[ωB97M-V//r2SCAN+rVV10 with a CCSD(T) cluster correction] non-crystalline SiO₂ with 4.1 surface OH per nm², reaction O-H* + SiH2I2 → O-SiH2I* + HI (first ligand exchange), 1.45 nm² supercell (remark: not checked against measurements; one patch of a glass that a learned potential made): adsorption energy before reaction (negative if bound) = -0.73 eV, reaction energy from separated reactants to separated products = -0.50 eV, reaction energy to the adsorbed product state, referenced to the separated reactants, before desorption = -0.68 eV, energy of desorption of the gaseous product = 0.18 eV